compound	space group	case	theory	remark	result
GeSi5	P3m1	-	DFT (LDA)	-	computed band gap E<sub>g</sub> 0.44 eV
hexagonal Tl<sub>3</sub>ClBr<sub>2</sub>	#187	-1.2% biaxial strain in the (0001) plane	DFT-PBEsol	-	reciprocal of the direction-averaged inverse hole effective mass 0.414 m₀
Zr₂HfSnTe₈	P2/m, No. 10	-	MACE-MPA-0 (machine-learned potential)	-	K<sub>0</sub> 10 GPa
rhombohedral Nb<sub>3</sub>Ta<sub>3</sub>PtAl	#146	-	SCAN	doubtful: it includes the strain energy of another functional's geometry	ΔE<sub>f</sub> -0.40 eV/atom
hcp Pd	#194	at 4.5 GPa	DFT-PBEsol	-	density of states N(E) averaged over approximately E<sub>F</sub> ± 0.2 eV 2.323 states/eV per atom; mean carrier speed at the Fermi energy 2.379 10⁵ m/s
tetragonal Ba<sub>2</sub>InNbO<sub>6</sub>	#123	+1% biaxial strain in the (001) plane	revPBE	doubtful	conduction-band effective mass 0.47 m₀
InGa2N2As	P3m1	-3% biaxial strain in the (11-20) plane	PBE+SOC	-	density of states N(E) averaged over approximately E<sub>F</sub> ± 0.2 eV 0.097 states/eV per atom
monoclinic PtPd<sub>3</sub>Ge<sub>2</sub>Si<sub>2</sub>	#6	-	LAK	-	density of states N(E) averaged over approximately E<sub>F</sub> ± 0.2 eV 0.230 states/eV per atom